| formula | space group | case | method | remark | VBM depth below vacuum [eV] |
|---|---|---|---|---|---|
| MgCdZnTe3(010) slab | Imm2 | 4.5-Å-thick slab | DFT-PBEsol | - | 5.52 |
| Ag2Zn2TeO6(010) slab | C2/m | 13.8-Å-thick slab | N12-SX | - | 5.59 |
| HfTiS2Se2 | Pm | sheet, 2 layers | DFT-PBEsol | - | 5.58 |
| In2GaP2Sb(100) slab | I-4m2 | 6.3-Å-thick slab | DFT-HSE06 | - | 4.87 |
| Rb2TeO2F4(101) slab | I4/m | 5.1-Å-thick slab | DFT-r2SCAN | - | 6.52 |
| CsCaSbBr6(11-20) slab | P312 | 14.7-Å-thick slab | optB88-vdW | - | 6.73 |
| TaMoSe3Te | - | two-dimensional crystal | HISS | - | 5.77 |
| CdHg4S2Se3(100) slab | I-4m2 | 8.5-Å-thick slab | vdW-DF3-opt1 | - | 5.54 |
| Ag2GaBS4(100) slab | I-4 | 5.5-Å-thick slab | DFT-HSE06 | - | 5.91 |
| TiSnS3Se | - | neutral Sn-on-Ti antisite (next to 4 S and 2 Se) in a sheet, 36-atom cell | HSE12s | doubtful | 6.61 |
| PuOF(100) slab | P4/nmm | 3.9-Å-thick slab | DFT-PBEsol | - | 2.68 |
| CsCuSe | Cmcm | (100) surface, 8.2 Å film | mBEEF | - | 2.96 |
| BNbO4(110) slab | F-43m | 13.4-Å-thick slab | DFT-r2SCAN | - | 6.71 |
| CaGeO3 perovskite(100) slab | Pnma | 5.3-Å-thick slab | DFT-PBEsol | - | 5.34 |
| NaGeSb(10-10) slab | P63mc | 3.5-Å-thick slab | DFT-HSE06 | - | 4.90 |
| hexagonal U2N3(0001) slab | - | 5.7-Å-thick slab | DFT-HSE06 | doubtful | 4.55 |